| Formula | Space group | Case | Theory | Result |
|---|---|---|---|---|
| In₂SSe₂ | C2/m | 2D sheet, 2 layers | rVV10 | hole effective mass (harmonic mean over directions) 1.754 m₀ |
| KRbN₆ | I422 | - | LDA | hole effective mass (harmonic mean over directions) 1.341 m₀; arithmetic mean of the Voigt and Reuss shear moduli 14.12 GPa; VRH-averaged elastic modulus E 37.20 GPa; maximum zone-centre vibrational frequency of the computational cell 2121 1/cm; Hill-averaged Poisson ratio 0.317; polycrystalline P-wave velocity 4.373 km s⁻¹ |
| ZnAlSbTe | R3m | - | LDA | hole effective mass (harmonic mean over directions) 0.169 m₀ |
| LiAgAlGaS4 | I-4 | - | AK13 | hole effective mass (harmonic mean over directions) 2.303 m₀ |